Simulation summary

## kesterite SnZnCu2Se4 [I-4, No. 82], +1% (100) biaxial strain
r²SCAN results
lowest optical phonon at the zone centre (negative if imaginary): 61.76 cm⁻¹

## KPtO6I [P312]
LDA results
lowest optical phonon at the zone centre (negative if imaginary): 131.2 cm⁻¹

## MoW2Ta [Pm, No. 6]
PET-OMAD-S (machine-learned potential) results
lowest optical phonon at the zone centre (negative if imaginary): 134.3 cm⁻¹

## Nb5Ti [Cmmm, No. 65], P = 7.5 GPa
r²SCAN results
lowest optical phonon at the zone centre (negative if imaginary): 100.3 cm⁻¹

## AlScSi2O7 [C2, No. 5]
r²SCAN results
lowest optical phonon at the zone centre (negative if imaginary): 110.0 cm⁻¹
mean electronic relative permittivity: 3.185
long-wavelength refractive index (mean over directions): 1.785

## 3R-MoS2 [R3m], +2% uniaxial strain along [1-100]
LDA results
lowest optical phonon at the zone centre (negative if imaginary): 291.2 cm⁻¹

## GaTi2N [R-3m, No. 166], P = 10 GPa
PBEsol results
lowest optical phonon at the zone centre (negative if imaginary): 147.8 cm⁻¹

## Co3Si [P63/mmc], +2% biaxial strain in the (10-10) plane
PBEsol results
lowest optical phonon at the zone centre (negative if imaginary): 39.10 cm⁻¹